DFT results

According to HSE06 ΔSCF on r2SCAN+rVV10 geometries, a surface Zn atom (bonded to 3 O, and to N of the adsorbate; 1.5 Å below the adsorbate-free surface's top heavy atom) beside intact adsorbed HfCp(NMe2)3 on bare amorphous InGaZnO4 substrate (θ = 0.86 nm⁻²) (remark: its lab check passed, but had no case like this; one small patch, and a learned potential made the glass) has a Zn 2p3/2 binding energy shift relative to the substrate peak of -0.04 eV.

At the HSE06 ΔSCF on r2SCAN+rVV10 geometries level, a surface Zn atom (bonded to 4 O; 1.3 Å below the adsorbate-free surface's top heavy atom; one of 2 alike) beside intact adsorbed EtOH on hydroxylated (0001) slab of wurtzite ZnO (bridging OH: 5.6 nm⁻²) (θ = 0.92 nm⁻²) (remark: the slab has an unscreened polarization field; the slab's own field lowers the top's lines by roughly 0.2 eV against the substrate's; at best metastable, as a reacted form is lower; a bond of the surface opens) shows a Zn 2p3/2 binding energy shift relative to the substrate peak of 0.55 eV.